HSE06 on r2SCAN geometries gives an O atom (bonded to 1 In and 2 Ga; 2.42 Å from the defect) at an O vacancy (charge +2; the missing O was bonded to 2 In and 1 Zn; nearest metals Zn at 2.1 Å, In at 2.2 Å, In at 2.4 Å, Ga at 3.1 Å and Ga at 3.4 Å) in glassy InGaZnO$_4$ (remark: such values missed their lab check; a learned potential made the glass) a ¹⁷O C_Q of 5.32 MHz.
HSE06 on r2SCAN geometries gives an O atom (bonded to 1 In and 3 Zn; 3.35 Å from the defect) at an O vacancy (charge +2; the missing O was bonded to 3 In and 1 Zn; nearest metals Zn at 1.9 Å, In at 1.9 Å, In at 2.6 Å, In at 2.9 Å and In at 3.0 Å) in amorphous In-Ga-Zn oxide (In:Ga:Zn = 3:1:2) (remark: such values missed their lab check; a learned potential made the glass) a ¹⁷O C_Q of 2.79 MHz.
r²SCAN predicts that an O atom (bonded to 1 In, 1 Ga and 1 Zn; 3.00 Å from the defect) at an O vacancy holding one H (charge +1; as H on metal; the missing O was bonded to 2 Ga and 1 Zn; nearest metals Ga at 1.7 Å, Ga at 1.9 Å, Zn at 2.0 Å, In at 3.2 Å and Zn at 3.4 Å) in non-crystalline In–Ga–Zn oxide with [In]:[Ga]:[Zn] = 1:1:2 (remark: such values missed their lab check; a learned potential made the glass) has a ¹⁷O C_Q of 5.18 MHz and an asymmetry parameter of the nuclear quadrupole interaction of 0.11.